According to RPBE//rev-vdW-DF2, CH3CH2OH* → CH3CH2O* + H* on EtCp-precovered Rh(111) (1.9 EtCp/nm²) (1.57 nm² cell) (remark: not checked against measurements) has an energy change of the surface reaction, each species adsorbed on its own of -0.07 eV.
At the rev-vdW-DF2 level, the reaction Ti(N(CH3)2)2(NH)Cl* → Ti(N(CH3)2)2(HCl)N* on N/Ti-terminated TiN(100) (remark: this method puts whole depositions too far uphill) shows an energy change of the surface reaction, each species adsorbed on its own of 2.62 eV.
At the r2SCAN+rVV10//rev-vdW-DF2 level, the surface reaction SiH2I(a) → SiH2(a) + I(a) on the Si termination of HfSi(210) (unit cell axes b < c < a) (remark: not checked against measurements) shows an energy change of the surface reaction, each species adsorbed on its own of -0.27 eV.
According to rev-vdW-DF2//r2SCAN+rVV10, the reaction SiH2Cl* → SiHCl* + H* (decomposition of an adsorbed fragment; the group's H moves to a surface Si atom that is three or more bonds from its site, and its Si atom bonds to a surface Si atom that is two bonds from its site) at the two atoms of one dimer (Ge-SiH2Cl and Ge-Cl) on otherwise bare Si(001)-(2×1) (2.36 nm² cell) (remark: not checked against measurements; the reference surface relaxed to a lower form) has a reaction energy for forming the product at the most favorable site found of -0.80 eV.
According to r2SCAN+rVV10, the reaction O-Si(OEt)3* + NH2 → O-Si(OEt)2(OCHMe)* + NH3 (hydrogen abstraction by a radical; following O-H* + Si(OEt)4 → O-Si(OEt)3* + EtOH; the grafted Si is bonded to one O of the surface) on α-cristobalite SiO2(101) with 4.9 single silanols per nm² (1.63 nm² cell) (remark: not checked against measurements) has an E(separated products) − E(separated reactants) of -0.49 eV, a net energy change for adsorption plus surface reaction, starting from separated reactants and excluding product desorption of -0.75 eV and an energy cost of releasing the product molecule from the surface into the gas phase of 0.27 eV.
At the optB88-vdW//rev-vdW-DF2 level, the reaction Ni(dmap)* → Ni* + dmap* on Ni/Si-terminated NiSi(010) (axes b < a < c) (dmap: 1-dimethylamino-2-propoxide) (remark: this method puts whole depositions too far uphill) shows an energy change of the surface reaction, each species adsorbed on its own of 0.26 eV.
At the RPBE//r2SCAN+rVV10 level, the etch step (*Si)3SiCl + HF(g) → (*Si)2SiClF + *SiH (HF breaking the Si-Si back bond) on Si(111), with one H on each top Si atom (1.15 nm² cell) (remark: not checked against measurements; other bonds change too) shows an E_rxn (product minus isolated reactants) of 0.27 eV.
According to r2SCAN+rVV10, the reaction In-O + H2 → In-H + H-O of one molecule with one In-O bond in InGaZnO4 (amorphous) (at one 2.26 Å bond picked as typical, with the attacked In bonded to 6 O, and the leaving O to 2 Zn and 2 In at angles of 90°, 99° and 132° to the bond) (remark: this method missed its lab check on reaction energies; a learned potential made the glass; other bonds change too; the search is unsure in glasses with a metal; reducing the cations instead may be far more favourable) has a reaction energy ΔE referenced to the isolated molecule and the bare glass, negative if favorable of 1.12 eV.
According to r2SCAN+rVV10//rev-vdW-DF2, SiHN(CH3)2* → SiN(CH3)2* + H* on Co/Si-terminated CoSi2(110) (remark: not checked against measurements) has an energy change of the surface reaction, each species adsorbed on its own of -0.58 eV.
According to RPBE//r2SCAN+rVV10, the reaction O-H* + (O)2SiCl2* → (O)3SiCl* + HCl (later ligand exchange; following O-H* + SiCl4 → O-SiCl3* + HCl and then O-H* + O-SiCl3* → (O)2SiCl2* + HCl; the grafted Si is bonded to three O of the surface) on hydroxylated monoclinic HfO2(001), with 7.6 bridging OH per nm² (1.06 nm² cell) (remark: not checked against measurements) has a reaction energy to the separated products of 1.08 eV and a ΔE_r (to separated products, best site found) of 0.54 eV.
At the PBE0-D3(BJ) on r2SCAN+rVV10 geometries level, the reaction Hf-O + H2 → Hf-H + H-O of one molecule with one Hf-O bond in La2Hf2O7 (amorphous) (at one 1.98 Å bond picked for a low transition state, with the attacked Hf bonded to 6 O, and the leaving O to 1 Hf and 2 La at angles of 106° and 128° to the bond) (remark: the same calculation in r2SCAN+rVV10 missed its lab check on reaction energies; a learned potential made the glass; other bonds change too; the search is unsure in glasses with a metal; the attacked bond doesn't fully break; the energy may include a settling of the glass) shows a reaction energy ΔE referenced to the isolated molecule and the bare glass, negative if favorable of 0.28 eV.
According to optB88-vdW//rev-vdW-DF2, Si(CH3)2(CHCH2)* dissociating to Si(CH3)2* + CH2CH* on Al/Cu-terminated θ-CuAl2 (101) (remark: not checked against measurements) has an energy change of the surface reaction, each species adsorbed on its own of 0.16 eV.